Calculated properties

PBEsol run on β-Si3N4(0001) with 6.0 NH2 and 6.0 NH per nm², band of the scissor of NH2 bonded to Si (4 modes per cell) at the reacting site before the step N-H* + SiMe3(NMe2) → N-SiMe2(NMe2)* + CH4, 1.5 nm² cell (remark: not checked against measurements) finished: integrated IR absorption intensity per cell, polarised along the surface normal = 120 km/mol
PBEsol run on low-cristobalite SiO2(101) (single-silanol coverage: 4.9 nm⁻²), band of the bend of OH bonded to Hf and Si (mixed with the bend of OH bonded to Si; motion of the slab's own bonds; the higher in wavenumber of 2 such; 2 modes per cell) at the reacting site before the step Hf-O-H* + ZrCl4 → Hf-O-ZrCl3* + HCl (earlier: HfCl4 binds at O-H and loses Cl as HCl, then H2O replaces the grafted group's Cl with OH, releasing HCl (three times)), 1.6 nm² cell (remark: not checked against measurements) finished: integrated IR absorption intensity per cell, polarised along the surface normal = 270 km/mol
PBEsol run on dimerized Si(100)-(2×1) slab with one Si–NH2 and one Si–H bond per dimer (all Si–NH2 on the same side of the row), band of the Hf-Cl stretch of Cl bonded to Hf (mixed with the motion of the slab's own bonds; the higher in wavenumber of 2 such; one mode per cell) at the reacting site after the step N-H* + HfCl4 → N-HfCl3* + HCl, 1.2 nm² cell (remark: not checked against measurements; the product may have lower forms; less sure, as it couples to atoms that were held) finished: integrated IR absorption intensity per cell, polarised along the surface normal = 33 km/mol
r2SCAN+rVV10 run on H-passivated Ge(100)-2×1 surface made up of H–Ge–Ge–H dimers, band of the bend of GeH bonded to three Ge (2 modes per cell) at the reacting site before the step Ge-H* + SiMe3(NMe2) → Ge-SiMe3* + HNMe2, 1.3 nm² cell (remark: not checked against measurements; this method's intensities are noisy on Si and Ge, and weak ones by twofold or more) finished: integrated IR absorption intensity per cell, polarised along the surface normal = 0.1 km/mol
r2SCAN+rVV10 run on hydroxylated α-Al2O3(0001), with 15.3 bridging OH per nm², band of the O-H stretch of hydrogen-bonded OH bonded to two Al and Hf (2 modes per cell) at the reacting site after the step O-H* + HfI4 → O-HfI3* + HI, 1.4 nm² cell (remark: not checked against measurements; the product may have lower forms) finished: integrated IR absorption intensity per cell, polarised along the surface normal = 12 km/mol